Calculated properties

InGa2AlSe6 in C2/c by PET-OMat-S+D3(BJ) (machine-learned potential) (remark: without LO-TO splitting) -> highest-frequency Γ mode without LO–TO splitting 306 cm^-1
CoPd4Ni3 in P3m1 by r2SCAN meta-GGA (remark: without LO-TO splitting) -> highest-frequency Γ mode without LO–TO splitting 271 cm^-1
Mg2RhAu in P4/mmm by DFT (PBEsol) (remark: without LO-TO splitting) -> highest-frequency Γ mode without LO–TO splitting 354 cm^-1
In10Sn4Bi in I4/m by PET-MAD-S 1.6 (machine-learned potential) (remark: without LO-TO splitting) -> highest-frequency Γ mode without LO–TO splitting 121 cm^-1
Pb3Sn3SeTe5 in P2/m by MACE-MPA-0 (machine-learned potential) (remark: without LO-TO splitting) -> highest-frequency Γ mode without LO–TO splitting 141 cm^-1
TaPt2 in Immm by PET-MAD-S 1.6 (machine-learned potential) (remark: without LO-TO splitting) -> highest-frequency Γ mode without LO–TO splitting 166 cm^-1
GaAl2Te3 in C2/m by rVV10 (remark: without LO-TO splitting) -> highest-frequency Γ mode without LO–TO splitting 403 cm^-1
InGaAl2O6 in C2/c by DFT (PBEsol) (remark: without LO-TO splitting) -> highest-frequency Γ mode without LO–TO splitting 863 cm^-1
AuCuSeS3 in P21/m by PET-MAD-S 1.6 (machine-learned potential) (remark: without LO-TO splitting) -> highest-frequency Γ mode without LO–TO splitting 432 cm^-1
PtAg2Cu3 in Pmmm by DFT (PBEsol) (remark: without LO-TO splitting) -> highest-frequency Γ mode without LO–TO splitting 218 cm^-1
FrCrSe2 in R-3m by DFT (PBEsol) (remark: without LO-TO splitting) -> highest-frequency Γ mode without LO–TO splitting 246 cm^-1
VCr2Mn in I4/mmm by DFT (PBEsol) (remark: without LO-TO splitting) -> highest-frequency Γ mode without LO–TO splitting 356 cm^-1
Ca4Ag2ZnGa in R-3m by MACE-MPA-0 (machine-learned potential) (remark: without LO-TO splitting) -> highest-frequency Γ mode without LO–TO splitting 165 cm^-1
Hf6AlAs2 in P-62m by SevenNet-l3i5 (machine-learned potential) (remark: without LO-TO splitting) -> highest-frequency Γ mode without LO–TO splitting 348 cm^-1
Cs2NiPo2 in Immm by DFT (PBEsol) (remark: without LO-TO splitting) -> highest-frequency Γ mode without LO–TO splitting 218 cm^-1
MnFe4Ni in Amm2 by PET-OMat-S (machine-learned potential) (remark: without LO-TO splitting) -> highest-frequency Γ mode without LO–TO splitting 297 cm^-1
SrSbS2I in P21/m by SevenNet-0 (machine-learned potential) (remark: without LO-TO splitting) -> highest-frequency Γ mode without LO–TO splitting 317 cm^-1
Mo3S2SeTe3 in Cm by rVV10 (remark: without LO-TO splitting) -> highest-frequency Γ mode without LO–TO splitting 378 cm^-1
Pt7Cu4 in P-1 by PET-OMAD-S (machine-learned potential) (remark: without LO-TO splitting) -> highest-frequency Γ mode without LO–TO splitting 208 cm^-1
CaY3Bi4 in P2/c by MACE-MPA-0 (machine-learned potential) (remark: without LO-TO splitting) -> highest-frequency Γ mode without LO–TO splitting 163 cm^-1
Pb6Se5 in C2/m by MACE-MPA-0 (machine-learned potential) (remark: without LO-TO splitting) -> highest-frequency Γ mode without LO–TO splitting 134 cm^-1
SrIn2P2 in R-3m by DFT (PBEsol) (remark: without LO-TO splitting) -> highest-frequency Γ mode without LO–TO splitting 271 cm^-1
LaRh4In6 in I-42m by DFT (PBEsol) (remark: without LO-TO splitting) -> highest-frequency Γ mode without LO–TO splitting 244 cm^-1
Fe4Ni in R-3m by DFT (PBEsol) (remark: doubtful; without LO-TO splitting) -> highest-frequency Γ mode without LO–TO splitting 287 cm^-1
BaPt4Al4 in I4/m by PET-MAD-S 1.6 (machine-learned potential) (remark: without LO-TO splitting) -> highest-frequency Γ mode without LO–TO splitting 379 cm^-1
Rb2KCoH6 in Fm-3m by PET-OMat-S+D3(BJ) (machine-learned potential) (remark: without LO-TO splitting) -> highest-frequency Γ mode without LO–TO splitting 1805 cm^-1
Sc3Pt2Sn3 in P-62m by PET-OMat-S (machine-learned potential) (remark: without LO-TO splitting) -> highest-frequency Γ mode without LO–TO splitting 228 cm^-1
Mg8In3 in C2/m by PET-OMat-S (machine-learned potential) (remark: without LO-TO splitting) -> highest-frequency Γ mode without LO–TO splitting 223 cm^-1
RaAg2SiSe4 in I222 by DFT (PBEsol) (remark: without LO-TO splitting) -> highest-frequency Γ mode without LO–TO splitting 406 cm^-1
Rh2In9 in P21/c by PET-OMAD-S (machine-learned potential) (remark: without LO-TO splitting) -> highest-frequency Γ mode without LO–TO splitting 218 cm^-1
La2CrAl3 in P63/mmc by DFT (PBEsol) (remark: without LO-TO splitting) -> highest-frequency Γ mode without LO–TO splitting 313 cm^-1
Sn2Si5C in Cm by DFT (PBEsol) (remark: without LO-TO splitting) -> highest-frequency Γ mode without LO–TO splitting 769 cm^-1